DFT results

DFT (r2SCAN) run on RbPuO3 [Pm-3m] finished: magnetic moment = 0.00 μB per atom
DFT (r2SCAN) run on Ni15Al4Ge [P4/mmm] finished: magnetic moment = 0.20 μB per atom
r²SCAN+rVV10 run on C2H8Cl2CuN4 [C2/c] finished: magnetic moment = 0.00 μB per atom
DFT (r2SCAN) run on Mn6Ni16Si7 G-phase finished: magnetic moment = 0.00 μB per atom
DFT (r2SCAN) run on Y4ScMg [P4/mmm] finished: magnetic moment = 0.06 μB per atom
DFT (r2SCAN) run on Y2Rh3Ge5 [Ibam] finished: magnetic moment = 0.01 μB per atom
DFT (r2SCAN) run on TlMnSe2 [R-3m] finished: magnetic moment = 1.01 μB per atom
DFT (r2SCAN) run on LuMg2Cr3S8 [R-3m] finished: magnetic moment = 0.00 μB per atom
r²SCAN+rVV10 run on Tl3Sc2PuTe6 [C2/m] finished: magnetic moment = 0.00 μB per atom
DFT (r2SCAN) run on CuPdPt2O6 [Cmmm] finished: magnetic moment = 0.00 μB per atom
DFT (r2SCAN) run on TiVCrFe [P4mm] finished: magnetic moment = 0.29 μB per atom
DFT (r2SCAN) run on Ba3V2O3S4 [P63] finished: magnetic moment = 0.17 μB per atom
DFT (r2SCAN) run on Sc4PtAl [F-43m] finished: magnetic moment = 0.17 μB per atom
DFT (r2SCAN) run on Na3PaU2N6 [C2/m] finished: magnetic moment = 0.00 μB per atom
DFT (r2SCAN) run on Y2ScAl [Imm2] finished: magnetic moment = 0.00 μB per atom
DFT (r2SCAN) run on ordered CsCd1.5Zn0.5F6 [R-3m] finished: magnetic moment = 0.11 μB per atom
r²SCAN+U run on V(BF4)F [C2/c] finished: magnetic moment = 0.00 μB per atom
DFT (r2SCAN) run on SrAm3V4O16 [P-4m2] finished: magnetic moment = 0.24 μB per atom
DFT (r2SCAN) run on La3Co2In4 [P-6] finished: magnetic moment = 0.00 μB per atom
DFT (r2SCAN) run on Ti5CrCo6 [Cmmm] finished: magnetic moment = 0.65 μB per atom
r²SCAN+U run on TlCuZrF7 [Cmcm] finished: magnetic moment = 0.00 μB per atom
DFT (r2SCAN) run on La5Sn4 [Pnma] finished: magnetic moment = 0.09 μB per atom
DFT (r2SCAN) run on CsAgF3 [I4/mcm] finished: magnetic moment = 0.00 μB per atom
DFT (r2SCAN) run on Zr6In2N [Fm-3m] finished: magnetic moment = 0.11 μB per atom
r²SCAN+U run on lammerite (copper arsenate) finished: magnetic moment = 0.00 μB per atom
DFT (r2SCAN) run on Ca2CoGa2 [C2/m] finished: magnetic moment = 0.00 μB per atom
r²SCAN+U run on Al2VO5 [Cmcm] finished: magnetic moment = 0.12 μB per atom
DFT (r2SCAN) run on VAgAu6 [P4/mmm] finished: magnetic moment = 0.00 μB per atom
DFT (r2SCAN) run on Ba3YTi2O9 [P-3m1] finished: magnetic moment = 0.07 μB per atom
DFT (r2SCAN) run on Tl2ReF6 [P-3m1] finished: magnetic moment = 0.00 μB per atom
r²SCAN+U run on Cs2FeO4 (cesium ferrate) [Pnma] finished: magnetic moment = 0.29 μB per atom
DFT (r2SCAN) run on AgCdCr4Se8 [F-43m] finished: magnetic moment = 0.80 μB per atom